Computed values

- CaSn2O3 in Pnma: r2SCAN with independent particles and HSE06's gap, where absorption reaches 1 per μm (remark: 0.33 eV above the gap) photon energy at which absorption reaches 1 per μm 2.75 eV
- MgCdZn2O4 in I-42m: HSE06 calculated least direct gap 2.48 eV
- ZrTe2 (zirconium ditelluride) in P-3m1, temperature: 300: Boltzmann equation in PET-MAD, on a structure that the potential relaxed and DFT didn't share of the lattice thermal conductivity that is tunnelling between modes at 300 K by the Boltzmann equation in a learned potential 1.00 %, share of the heat-carrying phonons' scattering that is by four-phonon collisions at 300 K by the Boltzmann equation in a learned potential 7.0 %, free path beyond which half of the heat is carried at 300 K by the Boltzmann equation in a learned potential 65.2 nm, lattice thermal conductivity along a at 300 K by the Boltzmann equation in a learned potential 9.83 W/(m K), lattice thermal conductivity along b at 300 K by the Boltzmann equation in a learned potential 9.83 W/(m K), lattice thermal conductivity along c at 300 K by the Boltzmann equation in a learned potential 1.06 W/(m K)
- defect chalcopyrite zinc indium selenide: r2SCAN+rVV10 energy of formation -0.73 eV/atom
- K6ZnBi5 in Pmmn: r2SCAN+rVV10 energy of formation -0.47 eV/atom
- (010) MnFe4Ga surface in P-1: r²SCAN work function 4.08 eV
- Mg2CdSe3 in Cc: r2SCAN's bands fitted to HSE06's (with spin-orbit coupling) band gap of the bands used, in HSE06 with spin-orbit coupling 2.76 eV
- CdZn3O4 in P3m1: Boltzmann equation in r2SCAN share of the lattice thermal conductivity that is tunnelling between modes at 300 K by the Boltzmann equation in r2SCAN 1.02 %, ratio of the best direction's lattice thermal conductivity to the worst's at 300 K by the Boltzmann equation in r2SCAN 2.14, lattice thermal conductivity in its worst direction at 300 K by the Boltzmann equation in r2SCAN 7.17 W/(m K), mean width of the phonons, as a share of their frequency, at 300 K by the Boltzmann equation in r2SCAN 1.22 %, mean lattice thermal conductivity in r2SCAN at 300 K 12.6 W/(m K)
- (100) Gd2S3-type scandium oxide surface: r²SCAN surface energy 0.80 J/m2
- KFe2As2 in I4/mmm: r²SCAN volume 21.6 Å³/atom
- AgMgGaSe3 in Cc, temperature: 300: Boltzmann equation in r2SCAN mean lattice thermal conductivity in r2SCAN at 300 K 1.36 W/(m K), lattice thermal conductivity in its worst direction at 300 K by the Boltzmann equation in r2SCAN 1.17 W/(m K), ratio of the best direction's lattice thermal conductivity to the worst's at 300 K by the Boltzmann equation in r2SCAN 1.33, mean width of the phonons, as a share of their frequency, at 300 K by the Boltzmann equation in r2SCAN 3.34 %, share of the lattice thermal conductivity that is tunnelling between modes at 300 K by the Boltzmann equation in r2SCAN 9.44 %
- SiTeS in Pbcm: r²SCAN energy of formation -0.40 eV/atom
- Cu2SiSe2S in Cmc2_1: HSE06 calculated band gap 1.89 eV
- Cd3BeTe4 in P-43m: r²SCAN bulk modulus 44 GPa
- Sr2SnO4 (strontium orthostannate) in Cmce: r²SCAN density 5.71 g/cm³, energy above competing phases -10 meV/atom, cohesive energy 5.24 eV/atom
- (001) Zr3Ru surface in P4/mmm: r²SCAN surface energy 1.66 J/m2